According to r²SCAN, Ta₆CN₅ (P-6m2) has a phonon-induced electrical resistivity parallel to the basal plane at 300 K of 16.94 micro-ohm cm, a phonon resistivity ρ_ph parallel to c at T = 300 K of 207.1 micro-ohm cm, a λ_ep of 0.254 and a conduction-electron mean free path at 300 K of 13.08 nm.

At the r²SCAN level, ScTi2PdN (I4/mcm) (remark: doubtful) shows a phonon-induced electrical resistivity parallel to the basal plane at 300 K of 69.70 micro-ohm cm, a phonon resistivity ρ_ph parallel to c at T = 300 K of 55.20 micro-ohm cm, a λ_ep of 0.225 and a conduction-electron mean free path at 300 K of 5.679 nm.

At the PBEsol level, AgCu₂InS₄ (I-42m) (with the lattice vectors of AgCu₂GaS₄) shows a phonon-induced electrical resistivity parallel to the basal plane at 300 K of 49.21 micro-ohm cm, a phonon resistivity ρ_ph parallel to c at T = 300 K of 40.39 micro-ohm cm, a λ_ep of 0.527 and a conduction-electron mean free path at 300 K of 3.962 nm.

At the r²SCAN level, RuRh (P-6m2) shows a phonon-induced electrical resistivity parallel to the basal plane at 300 K of 9.997 micro-ohm cm, a phonon resistivity ρ_ph parallel to c at T = 300 K of 11.25 micro-ohm cm, a λ_ep of 0.520 and a conduction-electron mean free path at 300 K of 5.483 nm.